{"formula": "uncovered TiN(100) compared with amorphous SiO2 having an OH density of 4.1 nm⁻²", "case": "initial uptake of (2,4-dimethylpentadienyl)(ethylcyclopentadienyl)ruthenium after the inhibitor pyridine (100 Pa; a full layer wherever it stays), precursor at 10 Pa", "xc": "transition-state theory on rev-vdW-DF2//r2SCAN+rVV10 (no better than guessing on published processes)", "remark": "this method missed its lab check on sticking probabilities; first steps on ideal surfaces, not a film's selectivity; one patch of a glass that a learned potential made; the limits are for a further step that takes 1 s or no time; the slab has a lower form; this approach missed its lab check on selectivity; uptake on SiO2 is rough; uptake on TiN(100) may be too low", "lower end of the estimated range of log10 of the TiN(100) versus SiO2 uptake-rate ratio at 150 °C": -88.9, "log10 of the TiN(100)/SiO2 uptake rate ratio, upper limit, at 150 °C": -79.4}